Calculated properties

formula & symmetry & method & volume [Å³ per atom] \\
\hline
Ti2SiGe & No. 47 & LDA & 14.5 \\